{"formula": "Mn5Co6Ru", "sg": "No. 65", "xc": "r2SCAN", "zz component of the Ru electric-field-gradient tensor in its principal axis system [×10²¹ V/m²]": 0.88, "asymmetry parameter of the electric field gradient at Ru": 0.93, "magnitude of the Ru quadrupole coupling constant [MHz]": 9.84, "max. NQR freq. (Ru) [MHz]": 2.63}
{"formula": "SrCuP2", "sg": "No. 42", "xc": "r2SCAN", "V/N [Å^3/atom]": 20}
{"formula": "ordered BaHf0.25Ti0.75O3", "sg": "No. 107", "xc": "r2SCAN", "density of states effective mass for electrons [m_e]": 1.2, "effective DOS N_c (T = 300 K) [per cm³]": 3.4e+19, "CB1–CB2 separation [eV]": 0.15, "valence-band hole effective mass [m_e]": 1.7, "hole density-of-states effective mass [m_e]": 3.1, "effective valence band density of states (300 K) [per cm³]": 1.4e+20}
{"formula": "C8H12FeN2O4S", "sg": "No. 26", "xc": "r2SCAN+rVV10", "pressure derivative of the band gap [meV/GPa]": -17.4, "calculated volume deformation potential of the band gap a_V [eV]": 0.60, "calculated volume deformation potential of the minimum direct band gap [eV]": 0.60, "slope of ln(magnetic moment) vs. ln(volume)": 0.01, "bulk modulus of elasticity [GPa]": 34.4}